Computed values

r2SCAN + SOC + Boltzmann transport with a constant mean free path gives TaReSi in P-62m (at the r2SCAN equilibrium geometry) (remark: not checked against measurements) a [ρ(B) − ρ(0)]/ρ(0) (orbital, B ⊥ J, mean of three axes, Bλ = 100 T nm) of 1.7 %, a [ρ(B) − ρ(0)]/ρ(0) (orbital, B ⊥ J, mean of three axes, Bλ = 1000 T nm) of 40 %, a longitudinal Lorentz-force magnetoresistance Δρ/ρ_0 (three-axis mean, B × mean free path = 100 T nm) of 0.82 % and a longitudinal Lorentz-force magnetoresistance Δρ/ρ_0 (three-axis mean, B × mean free path = 1000 T nm) of 14 %.

r2SCAN+rVV10 predicts that the band of the rock of NH2 bonded to two Si (one mode per cell) at the reacting site before the step N-MoCl4* + NH3 → N-MoCl3(NH2)* + HCl (earlier: MoCl5 binds at N-H and loses Cl as HCl; one surface proton had also moved) on β-Si3N4(0001) with 6.0 NH2/nm² and 6.0 NH/nm² (1.5 nm² supercell) (remark: such values missed their lab check in r2SCAN+rVV10; less sure, as it couples to atoms that were held) has a harmonic frequency ω of 748 cm⁻¹.

PBEsol on r2SCAN geometries predicts that Fe on W's site at the stacking fault on (110) in WSi2 in I4/mmm (1/4[1-11] translation across the fault plane) (remark: not checked against measurements; this method finds another magnetic state) has a ΔE_seg (site adjacent to the fault plane, nearest position, negative = segregation favored) of 0.084 eV and a segregation energy at the lowest-energy site near the fault (negative = bound) of -0.090 eV.

scalar-relativistic ωB97M-V gives the helium–fluorine neutral-atom pair in isolation (lowest state identified, atoms colliding head-on, vs. initial relative kinetic energy) (remark: not checked against measurements) an apsis of the collision at 1 eV of 1.388 Å, an apsis of the collision at 3 eV of 1.132 Å, an apsis of the collision at 10 eV of 0.836 Å, an apsis of the collision at 30 eV of 0.564 Å, an apsis of the collision at 100 eV of 0.3816 Å and an apsis of the collision at 300 eV of 0.2486 Å.

r2SCAN+rVV10 gives an unsupported monoclinic θ-Al2O3(001) film (C2/m, 6 cation layers) (indices in the a, b, c = 11.8, 2.9, 5.6 Å setting, adsorbate-free) (remark: not checked against measurements; it may have no barrier to the lower form; only metastable) an average bond length d_avg in cation layer 1 from the surface (mean of both sides of the slab) of 1.800 Å, an average bond length d_avg in cation layer 2 from the surface (mean of both sides of the slab) of 1.817 Å and an average bond length d_avg in cation layer 3 from the surface (mean of both sides of the slab) of 1.856 Å.

rev-vdW-DF2 predicts that the Al(CH3)3Cl adsorbate on Rh(111) (remark: a pose with a barely broken bond is lower; some starts fell apart, so it may be short-lived) has a net atoms-in-molecules (AIM) charge of the adsorbate of -0.17 e, an adsorption-induced work function change at a coverage of one adsorbate per 1.01 nm² of -0.69 eV and a largest harmonic frequency of the adsorbed species of 3017 cm⁻¹.

r2SCAN+rVV10//rev-vdW-DF2 predicts that Ti(N(CH3)2)3 adsorbed on N/Ti-terminated TiN(100) (remark: the same calculation in rev-vdW-DF2 missed its lab check) has a formation energy relative to Ti(s), CH4(g), NH3(g) and H2(g) of 2.58 eV.

r2SCAN-D4/SMD//B3LYP-D4 gives the aqueous cleavage of the Hf-O bond of Hf(OH)3-OHf(OH)3 (a cluster model of HfO2) by OH⁻ (2 further explicit waters, etchant at 1 mol/L, hydrolysis) (remark: this method missed its lab check; the metal has fewer neighbors than in many solids, so may react far more easily than its film; the metal may hold too few waters; ωB97M-V's barriers on metals are below measured ones; forms with a further bridge, which can be much lower, were left out) a maximum Gibbs energy rise from the reactants or any minimum to a later transition state at 25 °C of 50.5 kJ/mol and a log10 of the reaction rate per bond in 1/s from the Eyring equation at 25 °C with 1 M etchant of 3.9.

DFT (PBEsol) gives Fe lattice-matched in-plane to an Pd(110) substrate (remark: the same calculation in r2SCAN+rVV10 missed its lab check on wetting) a ΔE_f (ML 1) per atom vs. unstrained bulk metal, negative for wetting of 0.02 eV, a ΔE_f (ML 2) per atom vs. unstrained bulk metal of 0.70 eV, a ΔE_f (ML 3) per atom vs. unstrained bulk metal of -0.02 eV, a Δγ for the first monolayer, bulk-metal reference of 0.03 J m⁻², a monolayer binding energy per adatom, relative to atoms in vacuum, for the first ML (> 0 if bound) of 5.63 eV and a subsurface burial energy of the first monolayer, per atom (negative if burial is favored) of -0.22 eV.

DFT (r2SCAN) gives an O atom (bonded to 2 In and 1 Ga; 2.99 Å from the defect) at interstitial H (charge -1; as a hydroxyl; nearest metals Ga at 2.3 Å, Zn at 2.6 Å, Ga at 2.7 Å, Ga at 3.0 Å and In at 3.6 Å) in low-density a-InGaZnO4 (ρ = 5.24 g/cm³) (remark: such values missed their lab check; a learned potential made the glass; metals trap two of the electrons, and in HSE06 such forms are almost never as stable as charge +1) a ¹⁷O quadrupolar coupling constant C_Q of 4.31 MHz and a quadrupolar asymmetry of 0.86.

r2SCAN + T-matrix and Boltzmann transport predicts that Ba on C's site in C in Fd-3m (neutral, 1e20 defects/cm³) (remark: this method missed its lab check) has an avg. phonon-defect relaxation rate 1/τ_def (f = 4 THz) of 20 ns⁻¹, an avg. phonon-defect relaxation rate 1/τ_def (f = 6 THz) of 480 ns⁻¹, an avg. phonon-defect relaxation rate 1/τ_def (f = 8 THz) of 260 ns⁻¹, an avg. phonon-defect relaxation rate 1/τ_def (f = 12 THz) of 74 ns⁻¹, an avg. phonon-defect relaxation rate 1/τ_def (f = 16 THz) of 150 ns⁻¹ and an avg. phonon-defect relaxation rate 1/τ_def (f = 24 THz) of 200 ns⁻¹.

HSE06 on r2SCAN geometries predicts that an In atom (bonded to 4 O at 2.04 to 2.13 Å) in amorphous phase of In-Ga-Zn-O with 4:1:1 cation stoichiometry (pristine, quenched model 1) (remark: such values missed their lab check, which had only other elements; a learned potential made the glass) has a C_Q (e²qQ/h) of ¹¹⁵In of -275 MHz.